Compound  Symmetry  Method  Remark  ΔHf [eV/atom]
TaNb2Co8Al  R3m  SCAN  doubtful: it includes the strain energy of another functional's geometry  -0.2
Pb4CdS5  R-3m  HSE  -  -0.6
tetragonal ZnPbS2  I-42d  PET-MAD-S 1.6 (machine-learned potential)  -  -0.7
orthorhombic NbSiC2  Pmc2_1  MS1  doubtful: it includes the strain energy of another functional's geometry  0.1
cubic CuSmO3  Pm-3m  GGA-PBEsol  -  -1.8
InBi  Fm-3m  PET-OMAD-S (machine-learned potential)  -  0.1
TaMoCo5Ru  P4/mmm  MACE-MPA-0 (machine-learned potential)  -  -0.1
InGeSb  P63mc  TM  -  0.1
trigonal VSi7C8  P3m1  r²SCAN  -  -0.3
W3MoSi2  Fmm2  r²SCAN  -  -0.2
trigonal Al2InN2Sb  P3m1  r²SCAN  -  -0.3
hexagonal Ni3TiSiGe  P-6m2  HSE  doubtful: it includes the strain energy of another functional's geometry  -0.3
trigonal BiZr6Ti  P3  MACE-MPA-0 (machine-learned potential)  -  -0.1
CaLaScCu6  P6/mmm  r²SCAN  -  -0.1
monoclinic VSi2C3  Cm  optB86b-vdW  doubtful: it includes the strain energy of another functional's geometry  0.0
triclinic C4H5N3Se5  P-1  r2SCAN+rVV10  doubtful: it includes the strain energy of another functional's geometry  0.2
rhombohedral In2Al5As6Bi  R3m  SCAN+rVV10  doubtful: it includes the strain energy of another functional's geometry  -0.4
monoclinic GdAsSO2  Cm  SevenNet-l3i5 (machine-learned potential)  -  -1.8
hexagonal AcCsS2  P6_3/mmc  SCAN+rVV10  -  -2.2
CO2  Cmce  RPA@r2SCAN  -  -1.4
rhombohedral SrSiF  R-3m  SevenNet-l3i5 (machine-learned potential)  -  -2.1
rhombohedral TcCaF6  R-3  r²SCAN  -  -2.9
tetragonal Al2Ir2FeMnHf2  P-4m2  SCAN+rVV10  doubtful: it includes the strain energy of another functional's geometry  -0.8
orthorhombic InPd4Co  Cmmm  r2SCAN+rVV10  -  -0.3
tetragonal Co2V3  P4/mmm  r²SCAN  doubtful: it includes the strain energy of another functional's geometry  -0.1
trigonal Al3Sc9O2  P-3m1  GGA-PBEsol  -  -1.2
orthorhombic Al2NiMn2B2  Cmmm  SevenNet-0 (machine-learned potential)  doubtful: it relaxed to a cell whose proportions differ from the given one's by over 8%  -0.5
rhombohedral ScB6As7  R3  HSE  -  0.0
Nb2MoPt  P4/mmm  RPA@r2SCAN  -  -0.3
Ba2Mg4GaSn3  P-4m2  PBEsol+D3(BJ)  doubtful: it includes the strain energy of another functional's geometry  -0.5
hexagonal Zr5HfC6  P6/mmm  r²SCAN  -  -0.2
HfPt2  I4/mmm  r²SCAN  -  -1.1